DFT results

beta-silicon nitride, V_Si–V_N center, charge 0, spin 1/2, on the N site with 3 Si at a mean 1.73 Å, about Cs symmetry, nucleus: Si with 4 N at 1.63 to 1.77 Å, 4.28 Å from the atom with the most spin, mean of 2 alike by DFT-HSE06 (remark: the isotropic part lacks core polarization) -> smallest-magnitude principal value of the ²⁹Si hyperfine tensor 0.83 MHz, ²⁹Si hyperfine parameter A_2 (principal values ordered by magnitude) 1.92 MHz, ²⁹Si principal hyperfine coupling constant of largest magnitude 2.24 MHz
dissociation of adsorbed cyclo[CH₂CH₂CHCHCH] into adsorbed cyclopentadiene and H on the Si-terminated (111) surface of NiSi₂ by harmonic transition-state theory on optB88-vdW//rev-vdW-DF2 (remark: the same calculation in rev-vdW-DF2 missed its lab check on barriers; the barrier may be too low, as DFT didn't follow the whole path) -> 200 °C forward rate constant, log10(k/s⁻¹) 3.9, 300 °C forward rate constant, log10(k/s⁻¹) 5.7, 400 °C forward rate constant, log10(k/s⁻¹) 7.0, lg(k_rev/s⁻¹) at 300 °C, site-normalised, unit coverages 6.0